Simulation summary

Q: What does r2SCAN give for monoclinic Ge2Li4N6Sr3 [C2/m, no. 12]?
A: The static relative permittivity is 21.

Q: What does r2SCAN give for monoclinic Cu2S3SiTeZn [Cm, no. 8] (T/K = 300)?
A: The third- to second-order force ratio F3/F2 in percent at classical thermal displacements is 20, the 4ph percentage of the scattering rate of heat-carrying modes is 13 and the percentage of lattice thermal conductivity from wave-like tunnelling is 2.